First-principles data

We ran DFT-r2SCAN on monoclinic NaRh2O3(OH) in P2_1/m and found that its formation enthalpy is -1.2 eV atom⁻¹. We ran r2SCAN+rVV10 on Cs6O2Te in P-31m and found that its formation enthalpy is -1.2 eV atom⁻¹. When rhombohedral Pt2CuAl4 in R-3m is calculated with DFT-r2SCAN, the formation enthalpy is -0.8 eV atom⁻¹. When orthorhombic Sn2TeS in Pmc2_1 is calculated with DFT-PBE, the formation enthalpy is -0.3 eV atom⁻¹. We ran r2SCAN+rVV10 on Li2SO4·H2O in P21 and found that its formation enthalpy is -1.8 eV atom⁻¹. Experiment gives it a formation enthalpy of -414.2 kcal/mol for Li2SO4(H2O) (298 K). We ran DFT-r2SCAN on monoclinic PtBeSi3 in Cm and found that its formation enthalpy is -0.2 eV atom⁻¹. When monoclinic AgRhS2 in P2_1/m is calculated with DFT-r2SCAN, the formation enthalpy is -0.5 eV atom⁻¹. We ran DFT-HSE06 on cubic Cs2TlAlH6 in Fm-3m and found that its formation enthalpy is -0.1 eV atom⁻¹. We ran r2SCAN+rVV10 on orthorhombic NiGeSe in Pca2_1 and found that its formation enthalpy is -0.3 eV atom⁻¹. We ran vdW-DF-cx on orthorhombic InOBr in Pmmn and found that its formation enthalpy is -1.3 eV atom⁻¹. When HfZrN in Cmmm is calculated with DFT-r2SCAN, the formation enthalpy is -1.4 eV atom⁻¹. We ran DFT-r2SCAN on monoclinic Sr2BiTaO6 in P2_1 and found that its formation enthalpy is -2.8 eV atom⁻¹. We ran DFT-r2SCAN on rhombohedral AcWN3 in R3c and found that its formation enthalpy is -1.2 eV atom⁻¹. When orthorhombic LaPb2 in Cmmm is calculated with DFT-r2SCAN, the formation enthalpy is -0.7 eV atom⁻¹. Experimentally, LaPb2 (phase not stated) has a formation enthalpy of -180.8 kJ/mol, or -0.6246 eV/atom (direct isoperibol calorimetry). When monoclinic NO3Cl in P2_1 is calculated with r2SCAN+rVV10, the formation enthalpy is -0.1 eV atom⁻¹. We ran DFT-PBEsol on YSc2Rh in Pnma and found that its formation enthalpy is -0.5 eV atom⁻¹. When Mg2Pd3CuBi3 in P3m1 is calculated with r2SCAN+rVV10, the formation enthalpy is -0.3 eV atom⁻¹. When orthorhombic Na2SbH in Cmcm is calculated with DFT-r2SCAN, the formation enthalpy is -0.4 eV atom⁻¹. We ran DFT-r2SCAN on orthorhombic Y2MgCdPb2 in Immm and found that its formation enthalpy is -0.5 eV atom⁻¹. We ran DFT-r2SCAN on orthorhombic LiZnGa in Cmcm and found that its formation enthalpy is -0.2 eV atom⁻¹. When trigonal Y2PdTe2 in P-3m1 is calculated with r2SCAN+rVV10, the formation enthalpy is -1.0 eV atom⁻¹. When rhombohedral Sn2TaS2 in R-3m is calculated with vdW-DF-cx, the formation enthalpy is -0.7 eV atom⁻¹. We ran r2SCAN+rVV10 on rock-salt PbSe in Fm-3m and found that its formation enthalpy is -0.7 eV atom⁻¹. When it is measured, the formation enthalpy is -99.997 kJ/mol. We ran DFT-r2SCAN on cubic NbTc2Sb in Fm-3m and found that its formation enthalpy is -0.3 eV atom⁻¹. We ran DFT-r2SCAN on Y2PaNH4 in R3m and found that its formation enthalpy is -1.0 eV atom⁻¹. We ran DFT-r2SCAN on tetragonal RaH2 in P4/nmm and found that its formation enthalpy is -0.5 eV atom⁻¹. We ran DFT-PBEsol on LaRh in Pnma and found that its formation enthalpy is -0.6 eV atom⁻¹. When LaRh (Cmcm) is measured, the formation enthalpy is -113 kJ/mol (298 K, high temperature calorimetry). When trigonal HgSbO3 in P-31m is calculated with DFT-HSE06, the formation enthalpy is -1.1 eV atom⁻¹. When Sr2MgTeO6 in I4/m is calculated with DFT-r2SCAN, the formation enthalpy is -2.5 eV atom⁻¹. When tetragonal KNa2Ag2Cl5 in I4/mmm is calculated with DFT-PBEsol, the formation enthalpy is -1.3 eV atom⁻¹. When RbPdH2 in P4/mmm is calculated with DFT-r2SCAN, the formation enthalpy is -0.2 eV atom⁻¹. We ran r2SCAN+rVV10 on trigonal Mg2CdAs2 in P-3m1 and found that its formation enthalpy is -0.5 eV atom⁻¹.